Simulation summary

ωB97M-V//ωB97X-D3(BJ) gives the product complex of the gas-phase ligand exchange Ni(CH2CHCH2)Cp + GeH4 → NiHCp + GeH3CH2CHCH2 (singlet spin state) (remark: not checked against measurements) an enthalpy at 298 K relative to the separated reactants of -2.0 kJ/mol.

ωB97M-V//ωB97X-D3(BJ) gives the reactant complex of the gas-phase ligand exchange SnH2(CH3)2 + BH3 → SnH3(CH3) + BH2CH3 (singlet) (remark: not checked against measurements) an enthalpy at 298 K relative to the separated reactants of -65.5 kJ/mol.

r2SCAN-D4//ωB97X-D3(BJ) (ωB97X-V for some structures) predicts that the pre-reactive complex of (CH3)3CNH2 and Ni(acac)2 on the gas-phase protolysis path eliminating acacH to give Ni((CH3)3CNH)(acac) (triplet; Hacac: acetylacetone (enol), acac: acetylacetonate) (remark: not checked against measurements; a ground state's spin is unsure) has an enthalpy at 298 K relative to the separated reactants of -93.6 kJ/mol.

r2SCAN-D4//ωB97X-D3(BJ) gives the reactant complex of the gas-phase protolysis MoI4 + H2O2 → Mo(OOH)I3 + HI (triplet) (remark: not checked against measurements) an enthalpy at 298 K relative to the separated reactants of -43.4 kJ/mol.